Experiment gives As2Te3 (monoclinic, C2/m) a band gap of 1.0 eV (0 K). rhombohedral diarsenic tritelluride was studied in HSE06+D3(BJ), where its calculated band gap Eg equals 0.28 eV.